Simulation summary

Formula & Space group & System & Method & Remark & Result \\
\hline
Heusler FeCo2Ge & Fm-3m & As substituting for Co, 1 in 16 & PBEsol & - & DOS near EF (about ±0.4 eV) 1.015 states/eV per atom; spin polarization ratio near the Fermi energy -61.03 %; net spin magnetization integrated over the cell 40.39 μ_B; maximum atom-resolved spin moment 2.784 μ_B \\
Sn4CoFe & I422 & neutral tin monovacancy (V_Sn), 24-atom cell & vdW-DF-cx & - & DOS near EF (about ±0.4 eV) 0.804 states/eV per atom; spin polarization ratio near the Fermi energy -38.33 %; maximum atom-resolved spin moment 2.046 μ_B \\
Ta2LaKO6 & Fm-3m & fluorine-for-oxygen substitution (F_O), 16.7% F & r2SCAN & - & DOS near EF (about ±0.4 eV) 0.331 states/eV per atom \\
SnPt5Sb & P4/mmm & bismuth-for-antimony substitution (Bi_Sb), 1 in 4 & HSE06 & - & DOS near EF (about ±0.4 eV) 0.307 states/eV per atom \\
GaMnTiC & P-6m2 & boron-for-carbon substitution (B_C), 1 in 8 & PBEsol & - & DOS near EF (about ±0.4 eV) 0.596 states/eV per atom; spin polarization ratio near the Fermi energy -17.61 %; net spin magnetization integrated over the cell 8.032 μ_B; maximum atom-resolved spin moment 1.113 μ_B \\
Ti2N2S & P63/mmc & - & SG4 & - & DOS near EF (about ±0.4 eV) 0.058 states/eV per atom \\
Cu2GeS3 & Imm2 & rhodium-for-germanium substitution (Rh_Ge), 1 in 5 & HSE06 & - & DOS near EF (about ±0.4 eV) 0.138 states/eV per atom \\
ScRhAu2 & I-4m2 & Cu substituting for Au (site 2 of 2), 1 in 16 & HSE12 & - & DOS near EF (about ±0.4 eV) 0.293 states/eV per atom \\
Fe3Cr3GeAs2 & P31m & - & HSE12s & - & DOS near EF (about ±0.4 eV) 0.210 states/eV per atom; spin polarization ratio near the Fermi energy 75.38 %; maximum atom-resolved spin moment 4.096 μ_B \\
Pd8Ge & I4/mmm & neutral Ge-on-Pd antisite (next to 2 Ge and 10 Pd), 27-atom cell & PBEsol & - & DOS near EF (about ±0.4 eV) 0.878 states/eV per atom \\
Pd3Se2 & R32 & - & r2SCAN & - & DOS near EF (about ±0.4 eV) 0.370 states/eV per atom \\
CaCu6Si2 & P4/mmm & neutral Si-on-Cu antisite (6-fold site), 36-atom cell & LDA & - & DOS near EF (about ±0.4 eV) 0.297 states/eV per atom \\
NiCoSi & Pnma & chromium-for-silicon substitution (Cr_Si), 1 in 8 & r2SCAN & doubtful: the average over energy may be far from the value at the Fermi level itself, and can even change the other way & DOS near EF (about ±0.4 eV) 0.812 states/eV per atom \\
Zr3O & R-3c & - & HISS & - & DOS near EF (about ±0.4 eV) 0.299 states/eV per atom \\
Au13Cu2 & P-1 & In substituting for Au (site 6 of 7), 1 in 26 & SG4 & - & DOS near EF (about ±0.4 eV) 0.287 states/eV per atom \\
HfNb2Mo & F-43m & Ta substituting for Hf, 1 in 8 & mBEEF & - & DOS near EF (about ±0.4 eV) 1.322 states/eV per atom \\
Zr5Te4 & I4/m & Ti substituting for Zr (7-fold site), 1 in 15 & HSE06 & - & DOS near EF (about ±0.4 eV) 0.538 states/eV per atom \\
RhMn4Ta & F-43m & chromium-for-manganese substitution (Cr_Mn), 1 in 16 & TM & doubtful: the average over energy may be far from the value at the Fermi level itself, and can even change the other way & DOS near EF (about ±0.4 eV) 1.187 states/eV per atom \\
Zr3CAs & Cmcm & Si substituting for As, 1 in 6 & optPBE-vdW & - & DOS near EF (about ±0.4 eV) 0.481 states/eV per atom \\
ZrSc2YSb2 & I4mm & - & HSE06 & - & DOS near EF (about ±0.4 eV) 0.639 states/eV per atom \\
Zn7Rh & Fm-3m & neutral carbon in an interstitial position (C_i), 32-atom cell & WC & - & DOS near EF (about ±0.4 eV) 0.297 states/eV per atom \\
SnAu9Ca2 & C2/m & cadmium-for-gold substitution (Cd_Au) (6-fold site), 1 in 27 & r2SCAN & doubtful: the cells may differ in a second way, such as a distortion that only some of them made, so their differences needn't come from the stated change & DOS near EF (about ±0.4 eV) 0.341 states/eV per atom \\
ZrTiS2Se2 & C2/m & - & rev-vdW-DF2 & - & DOS near EF (about ±0.4 eV) 0.372 states/eV per atom \\
Sr3Zn3Al & P-1 & neutral Zn vacancy (next to 1 Al and 1 Zn), 28-atom cell & r2SCAN & - & DOS near EF (about ±0.4 eV) 0.677 states/eV per atom \\